Computed values

B3LYP-D4 (PySCF) run on 2HF + F₂(HO)Si-OH reaction finished: barrier height = -0.045 eV, net energy change on reaction = -0.322 eV
LDA (SIESTA, unrelaxed, basis: double-ζ polarised) run on Σ = 19 (116) iridium grain boundary finished: grain boundary specific resistivity = 0.5533 fΩ m²
OrbMol (a learned potential, on PBE0 structures) run on B(OH) insertion step at the H₃Si–SiH₂OH bond finished: reaction energy ΔE = -182.78 kJ mol⁻¹, singlet-triplet energy gap ΔEST of the attacker = 276.15 kJ mol⁻¹
PET-MAD (a learned potential) run on Mo Σ13(320) GB with S substituted for Mo at the open site finished: average segregation energy per defect = -1.49 eV, excess volume = 0.596 Å
HSE06 (VASP) run on O/W(110) at +2% strain finished: Ead of O at 1/4 ML coverage = -4.21 eV, differential O adsorption energy from 1/4 to 1/2 ML = -4.15 eV, adsorbate-induced work function change at 1/4 ML = -0.02 eV
PET-MAD (a learned potential) run on Si hopping along Si²⁺-O-C(for Si⁴⁺) at a Si(001)/SiO2 interface, model B (across 20: Si-O-Si 149°) at +1.4% strain finished: reaction energy ΔE for the diffusion step = -0.609 eV, migration barrier height ΔEm = 0.419 eV
LDA (VASP, on a learned potential's structure) run on a Σ5(310) grain boundary in Cu with O in hole 1 and O in hole 2 and C in hole 3 finished: average segregation energy per defect = -0.996 eV, EGB = -1.38 J m⁻²
r2SCAN run on Sb for Si in plane 2 (site 3, with 1 Ti, 2 Ge and 2 Si as neighbours) at a contact of amorphous Ti0.62(Si,Ge)0.38 on Si0.5Ge0.5, sample 2 finished: extra volume due to the impurity atom = 6.12 Å³, post-dopant-removal residual energy = -0.023 eV, absolute residual ΔV after dopant removal = 3.6 Å³
PET-MAD (a learned potential) run on Σ19(116) grain boundary in W with Cl in hole 1 and Cl in hole 2 and its tight atom taken out finished: average segregation energy per defect = -3.26 eV, EGB = -0.985 J m⁻², excess volume = 1.50 Å
kinetic Monte Carlo on PET-MAD (a learned potential) run on O_ads on Ru(0001) (O₂ dose 3 L, dosing temperature 400 K) finished: oxygen surface coverage = 0.51 ML
r2SCAN run on Σ5 (100) twist grain boundary in Cu (structure 2) with a vacancy at the tight site in a 2-fold supercell finished: average segregation energy per defect = -0.277 eV, EGB = 1.26 J m⁻², excess volume = 0.552 Å
PET-MAD (a learned potential) run on Ge hopping along Si³⁺-O-Ge(for Si⁴⁺) at a Si(110)/SiO2 interface, model C (across 3: Si-O-Si 130°) at -6.0% strain finished: form. energy w.r.t. the atom in c-Si = 4.74 eV, reaction energy ΔE for the diffusion step = -2.07 eV
PET-MAD (a learned potential) run on C hopping along Si⁰-Ge(for Si³⁺)-NH(for O) at a Si(001)/SiO2 interface, model A (entry 1: Si-Si 2.39 Å, Si-O-Si 118°) finished: reaction energy ΔE for the diffusion step = 0.833 eV, migration barrier height ΔEm = 1.71 eV
PET-MAD (a learned potential) run on H hopping along Si³⁺-Si³⁺-CH2(for O) at a Si(110)/SiO2 interface, model H (entry 10: Si-Si 2.32 Å, Si-O-Si 122°) at +3.0% strain finished: reaction energy ΔE for the diffusion step = 0.0732 eV, migration barrier height ΔEm = 1.74 eV
r2SCAN run on Sn for Si in plane 1 (site 2, with 3 Ti and 3 Si as neighbours) at a contact of amorphous Ti0.50Si0.50 on Si, sample 23 finished: extra volume due to the impurity atom = 7.82 Å³, post-dopant-removal residual energy = 0.00090 eV, absolute residual ΔV after dopant removal = 0.053 Å³
HSE06 (our DFT code, free layers: 2, k points: 12, layers: 4) run on oxygen on Rh(111) finished: Ead of O at 1/4 ML coverage = -1.83 eV, adsorbate-induced work function change at 1/4 ML = 0.95 eV
r²SCAN (VASP, relaxed) run on sample 11 of the contact of amorphous Ti₀.₅₀Si₀.₅₀ on silicon with Si replaced by In at plane 3, site 1 (4 Si neighbours) finished: impurity segregation energy from the bulk = -0.75 eV, electron barrier height shift = 0.153 eV, extra volume due to the impurity atom = 2.58 Å³
PET-MAD (a learned potential) run on atom of arsenic moving along Ge–O–Si⁴⁺ at the interface between Si(111) and SiO₂ (model A, strained by -5.0%, germanium occupying a Si²⁺ position, crossing bridge 5 with a Si–O–Si bond angle of 130 degrees) finished: form. energy w.r.t. the atom in c-Si = 3.38 eV, reaction energy ΔE for the diffusion step = 0.894 eV
r²SCAN (VASP, on a learned potential's structure, mesh ang: 32) run on Si-doped Rh Σ11(113) GB (tight substitutional site, 2× cell) finished: average segregation energy per defect = 0.0457 eV, EGB = 0.53 J m⁻²
HSE06 + SOC run on sample 3 of the contact of amorphous Pt₀.₅₀Si₀.₅₀ on silicon with Si replaced by As at plane 5, site 1 (4 Si neighbours) finished: impurity segregation energy from the bulk = -0.809 eV, electron barrier height shift = -1.36 eV
PET-MAD (a learned potential) run on O on 2 ML W/Pt(111) under +0.6% strain finished: Ead of O at 1/4 ML coverage = -5.19 eV, differential O adsorption energy from 1/4 to 1/2 ML = -5.38 eV, differential O adsorption energy from 1/2 to 1 ML = -4.95 eV, perpendicular O–substrate stretch at θ = 1/4 ML = 523 cm-1
a tunnelling model on r²SCAN (our DFT code, unrelaxed) run on Si-site S at the junction of amorphous Ti₀.₅₀(Si,Ge)0.50 with Si₀.₅Ge₀.₅ (sample no. 10, layer 2, site no. 1, local environment: 3 Ge, 1 Si) finished: log10(contact resistivity in ohm-cm²) = -9.42
r²SCAN (VASP, free layers: 2, k points: 12, layers: 4) run on O/Nb(110) at +7.5% strain finished: Ead of O at 1/4 ML coverage = -5.28 eV, adsorbate-induced work function change at 1/4 ML = -0.20 eV
PET-MAD (a learned potential) run on O/Ag(1 ML)/Au(111) (ε = -2%) finished: Ead of O at 1/4 ML coverage = -1.32 eV, differential O adsorption energy from 1/4 to 1/2 ML = -0.0947 eV, differential O adsorption energy from 1/2 to 1 ML = 1.16 eV, perpendicular O–substrate stretch at θ = 1/4 ML = 394 cm-1
PET-MAD (a learned potential) run on (213̄0) Ru GB with S solute occupying the substitutional site with less free volume finished: average segregation energy per defect = -1.65 eV, EGB = 0.642 J m⁻², excess volume = 0.548 Å
the mean of r²SCAN and BEEF-vdW run on oxygen on a monolayer of Pd on Os(0001) at -1.5% strain finished: Ead of O at 1/4 ML coverage = -0.741 eV, differential O adsorption energy from 1/4 to 1/2 ML = -0.122 eV, differential O adsorption energy from 1/2 to 1 ML = 1.19 eV, adsorbate-induced work function change at 1/4 ML = 1.01 eV, perpendicular O–substrate stretch at θ = 1/4 ML = 456 cm-1, energy cost of switching the first and second atomic layers with O on the surface = 0.058 eV per atom
PET-MAD (a learned potential) run on silicon diffusion from Si²⁺ via O to Si⁴⁺ in model A of the Si(001)/SiO₂ interface (across-type hop 19, ∠Si–O–Si = 144°) finished: form. energy w.r.t. the atom in c-Si = 4.01 eV, reaction energy ΔE for the diffusion step = 0.175 eV
r²SCAN (our DFT code, four layers) run on adsorbed oxygen on a single-layer Al skin on Re(0001) finished: Ead of O at 1/4 ML coverage = -4.70 eV, differential O adsorption energy from 1/4 to 1/2 ML = -4.42 eV, differential O adsorption energy from 1/2 to 1 ML = -4.94 eV
PET-MAD (a learned potential) run on Σ7 twist (0001) grain boundary in Ru with O in hole 1 and S for its tight atom finished: average segregation energy per defect = -0.925 eV, EGB = 0.424 J m⁻², excess volume = 0.516 Å
r²SCAN (VASP, unrelaxed) run on As_Si defect at film site 1 of Si/a-Ti₀.₅₀Si₀.₅₀ interface sample 11 (coordination environment: 6 Ti, 2 Si) finished: impurity segregation energy from the bulk = -0.455 eV, electron barrier height shift = -0.0201 eV
r²SCAN (our DFT code, unrelaxed) run on Ga-doped Si₀.₅Ge₀.₅/a-Ti₀.₅₀(Si,Ge)0.50 junction (wide sample 6, dopant on Si site 3 in layer 3, 4 neighboring Si) finished: impurity segregation energy from the bulk = -0.093 eV, electron barrier height shift = 0.298 eV
a tunnelling model on HSE06 + SOC run on Al_Si defect at film site 5 of Si/a-Ti₀.₅₀Si₀.₅₀ interface sample 6 (coordination environment: 6 Ti, 2 Si) finished: log10(contact resistivity in ohm-cm²) = -8.29